{"formula": "PbMg₂P₂", "sg": "P3̄m1, no. 164", "xc": "PBEsol's harmonic phonons", "band gap shift due to zero-point motion in a fixed cell [meV]": -34, "ΔEg(300 K) at fixed lattice parameters [meV]": -64}